Simulation summary

Ag, (11-20) thin film, about 7 Å thick; PBEsol (remark: doubtful: the k-mesh, or the interpolation on it, may be too coarse); DOS within ~0.2 eV of E<sub>F</sub> 0.254 states/eV per atom
rhombohedral NiCoO<sub>2</sub> (space group R-3m, no. 166), (11-20) facet, 4.2 Å film; PBE; DOS within ~0.2 eV of E<sub>F</sub> 0.978 states/eV per atom
trigonal PbGeSi<sub>4</sub> (space group P3m1, no. 156); optB88-vdW; DOS within ~0.2 eV of E<sub>F</sub> 0.114 states/eV per atom
trigonal Ba<sub>2</sub>TiNbS<sub>6</sub> (space group P-3m1, no. 164), (10-10) facet, 17.5 Å film; PBE; DOS within ~0.2 eV of E<sub>F</sub> 0.107 states/eV per atom
orthorhombic In<sub>2</sub>AuSb<sub>3</sub> (space group Imm2, no. 44), (010) facet, 14.0 Å film; PBE; DOS within ~0.2 eV of E<sub>F</sub> 0.396 states/eV per atom
trigonal Ta<sub>2</sub>NbCo<sub>9</sub> (space group P-3m1, no. 164), (0001) facet, 12.6 Å film; PBE; DOS within ~0.2 eV of E<sub>F</sub> 1.379 states/eV per atom
hexagonal CoPd (space group P-6m2, no. 187), (11-20) facet, 6.6 Å film; PBEsol; DOS within ~0.2 eV of E<sub>F</sub> 1.338 states/eV per atom; spin polarization near E<sub>F</sub> -73.62 %; max. atomic spin moment m<sub>s</sub> 1.979 Bohr magnetons
monoclinic W<sub>4</sub>Mo (space group C2/m, no. 12), (100) facet, 12.9 Å film; PBEsol; DOS within ~0.2 eV of E<sub>F</sub> 0.712 states/eV per atom
cubic CoFe (space group Pm-3m, no. 221), (110) facet, 9.9 Å film; PBEsol; DOS within ~0.2 eV of E<sub>F</sub> 0.679 states/eV per atom; spin polarization near E<sub>F</sub> -54.77 %; max. atomic spin moment m<sub>s</sub> 2.837 Bohr magnetons
orthorhombic ZrTiSi<sub>2</sub> (space group Pmn2<sub>1</sub>, no. 31), (100) facet, 7.5 Å film; LDA; DOS within ~0.2 eV of E<sub>F</sub> 0.573 states/eV per atom
cubic CaCd<sub>3</sub> (space group Pm-3m, no. 221), (111) facet, 7.9 Å film; r2SCAN; DOS within ~0.2 eV of E<sub>F</sub> 0.498 states/eV per atom
trigonal Al<sub>2</sub>Cu (space group P-3m1, no. 164), (11-20) facet, 5.7 Å film; r2SCAN (remark: doubtful); DOS within ~0.2 eV of E<sub>F</sub> 0.321 states/eV per atom
orthorhombic ZrPtGe<sub>2</sub> (space group Pmn2<sub>1</sub>, no. 31); PBE; DOS within ~0.2 eV of E<sub>F</sub> 0.410 states/eV per atom
monoclinic ZrSnS<sub>2</sub>Se<sub>2</sub> (space group Pm, no. 6), 2D slab, 1 layer; rev-vdW-DF2; DOS within ~0.2 eV of E<sub>F</sub> 0.185 states/eV per atom
frohbergite (FeTe<sub>2</sub>), (010) facet, 12.3 Å film; RPBE (remark: doubtful); DOS within ~0.2 eV of E<sub>F</sub> 0.664 states/eV per atom
orthorhombic MoMn (space group Cmmm, no. 65), (010) facet, 16.9 Å film; WC (remark: doubtful); DOS within ~0.2 eV of E<sub>F</sub> 1.076 states/eV per atom; spin polarization near E<sub>F</sub> 27.03 %; max. atomic spin moment m<sub>s</sub> 2.331 Bohr magnetons
trigonal HfZrVSe<sub>6</sub> (space group P3m1, no. 156), 2D slab, 2 layers; PBE+D3(BJ); DOS within ~0.2 eV of E<sub>F</sub> 0.500 states/eV per atom; spin polarization near E<sub>F</sub> 39.40 %; max. atomic spin moment m<sub>s</sub> 1.713 Bohr magnetons
L11 NiCu (space group R-3m), (11-20) surface, 3.7 Å film; PBEsol; DOS within ~0.2 eV of E<sub>F</sub> 1.062 states/eV per atom; spin polarization near E<sub>F</sub> -50.58 %
orthorhombic TiPtSi<sub>2</sub> (space group Pmn2<sub>1</sub>, no. 31), (100) facet, 7.1 Å film; LDA; DOS within ~0.2 eV of E<sub>F</sub> 0.627 states/eV per atom
rutile-type WO<sub>2</sub>, (001) facet, 6.7 Å film; PBE; DOS within ~0.2 eV of E<sub>F</sub> 0.164 states/eV per atom
monoclinic Ru<sub>2</sub>CuAl<sub>6</sub> (space group C2/m, no. 12), (100) facet, 8.4 Å film; WC; DOS within ~0.2 eV of E<sub>F</sub> 0.359 states/eV per atom
monoclinic CaSb<sub>2</sub> (space group P2<sub>1</sub>/m, no. 11), (010) facet, 6.4 Å film; PW91; DOS within ~0.2 eV of E<sub>F</sub> 0.847 states/eV per atom
TiTaSi2 (space group Immm); PW91; DOS within ~0.2 eV of E<sub>F</sub> 0.480 states/eV per atom; average electron speed at the Fermi level 5.411 10⁵ m/s
tetragonal Fe<sub>3</sub>PtPd<sub>2</sub> (space group P4/mmm, no. 123), (110) facet, 5.8 Å film; PBEsol; DOS within ~0.2 eV of E<sub>F</sub> 0.927 states/eV per atom; spin polarization near E<sub>F</sub> -74.80 %; max. atomic spin moment m<sub>s</sub> 3.315 Bohr magnetons
orthorhombic HfPtSi<sub>2</sub> (space group Pmc2<sub>1</sub>, no. 26), (010) facet, 20.4 Å film; PBE; DOS within ~0.2 eV of E<sub>F</sub> 0.547 states/eV per atom
tetragonal TiSb<sub>2</sub> (space group I4/mcm, no. 140), (101) facet, 10.8 Å film; PBEsol; DOS within ~0.2 eV of E<sub>F</sub> 0.630 states/eV per atom
rhombohedral CoPt (space group R-3m, no. 166), (11-20) facet, 9.3 Å film; rev-vdW-DF2; DOS within ~0.2 eV of E<sub>F</sub> 1.232 states/eV per atom; spin polarization near E<sub>F</sub> -61.82 %; max. atomic spin moment m<sub>s</sub> 1.971 Bohr magnetons
cubic KTl<sub>2</sub>Bi (space group Fm-3m, no. 225); PBE (remark: doubtful); DOS within ~0.2 eV of E<sub>F</sub> 0.128 states/eV per atom
monoclinic SbTaSe<sub>4</sub> (space group Cm, no. 8), 2D slab, 3 layers; LDA; DOS within ~0.2 eV of E<sub>F</sub> 0.316 states/eV per atom
tetragonal NiCuAl<sub>2</sub> (space group P4/mmm, no. 123), (110) facet, 8.2 Å film; PW91 (remark: doubtful); DOS within ~0.2 eV of E<sub>F</sub> 0.364 states/eV per atom
monoclinic WTiS<sub>2</sub>Se<sub>2</sub> (space group Cm, no. 8); PBE+D3(BJ); DOS within ~0.2 eV of E<sub>F</sub> 0.440 states/eV per atom
tetragonal RuPb<sub>2</sub> (space group P4<sub>2</sub>/mnm, no. 136), (100) facet, 13.5 Å film; PW91 (remark: doubtful); DOS within ~0.2 eV of E<sub>F</sub> 0.454 states/eV per atom